Computed values

compound & system & functional & remark & result \\
\hline
luzonite-type Ga$_{0.75}$Al$_{0.25}$As & Cr replacing Ga, alloy with ordered site occupancies & DD-RSH-CAM & this method missed its lab check on levels & emission width at 300 K (electron capture at charge 0) 0.23 eV \\
first transition state for Nb–O bond cleavage in NbO(OH)₂-ONbO(OH)₂ (Nb₂O₅ cluster model) by H₃PO₄ in water & 3 further explicit waters, etchant at 1 mol/L, a path on which the metal first binds the new group; at this point: Nb-O forms & B3LYP-D4/C-PCM & - & magnitude of the imaginary frequency 82 cm-1 \\
NO adsorbed on the Ru(0001) surface precovered with 9.8 × 10^14 CO/cm² & periodic surface cell of 1.02 square nanometres & rev-vdW-DF2 & - & net Bader charge on the adsorbate -0.55 e; work function change on adsorption -0.01 eV; highest harmonic wavenumber of the adsorbate 1463 cm-1 \\
reaction SiF$_{3}$-OTi(OH)$_{3}$ + H2O assisted by H$_{3}$PO$_{4}$ (aqueous Si–O cleavage, Ti silicate cluster model) & associative attack at 1 molar etchant, with 3 more water molecules included explicitly & ωB97M-V/SMD//B3LYP-D4 & this method missed its lab check; includes the metal's uptake of water; the metal may hold too few waters; forms with a further bridge, which can be much lower, were left out & electronic energy of the third intermediate relative to the separated reactants (adduct) -87.6 kJ/mol; electronic energy of the fourth transition state relative to the separated reactants (Si-O breaks and H transfer) -56.5 kJ/mol; electronic energy of the product complex relative to the separated reactants -53.0 kJ/mol \\
amorphous InGaZnO$_{4}$ surface carrying 6.9 × 10¹⁴ OH/cm² & band of the bend of OH bonded to two Zn (mixed with the W-F stretch of F bonded to W; the lower in wavenumber of 2 such; one mode per cell) at the reacting site before the step O-H* + O-WF5* → (O)2WF4* + HF (earlier: WF6 binds at O-H and loses F as HF), slab model with a cell area of 1.2 nm² & rev-vdW-DF2 & not checked against measurements; one small patch, and a learned potential made the glass & infrared intensity (per cell, field normal to the surface) 22 km/mol \\
gas-phase dissociative ionization e⁻ + Hf(OMe)4(NMe3) → Hf(OMe)3(NMe3) + OCH3⁺ (rearranged) + 2 e⁻ & - & PBE0-D3(BJ)//ωB97X-D3(BJ) & not checked against measurements & thermochemical threshold energy at 0 K 12.28 eV \\
bare amorphous Al$_{2}$O$_{3}$ substrate & Zn atom (bonded to 2 C, and to O and Al of the surface) of intact adsorbed ZnEt2, surface concentration Γ = 0.90 nm⁻² & r2SCAN ΔSCF on r2SCAN+rVV10 geometries & not checked against measurements; one small patch, and a learned potential made the glass; at best metastable, as a reacted form is lower; a bond of the surface opens & core-level Zn 2p3/2 binding-energy shift (relative to Zn bonded to 2 C in gaseous ZnEt2) -0.92 eV; initial-state part of the Zn 2p3/2 shift (relative to Zn bonded to 2 C in gaseous ZnEt2) -0.18 eV; final-state (screening) part of the Zn 2p3/2 shift (relative to Zn bonded to 2 C in gaseous ZnEt2) -0.74 eV \\
gas-phase abstraction Cu(acac)2 + NH$_{2}$ → Cu(CH$_{3}$C(O)CHC(CH$_{2}$)O)(acac) + NH$_{3}$ & acac: acetylacetonate & PW6B95-D3(BJ)//ωB97X-D3(BJ) & the same calculation in ωB97M-V missed its lab check on activation energies & activation enthalpy at 298 K (from separated reactants, triplet path) 17.6 kJ/mol \\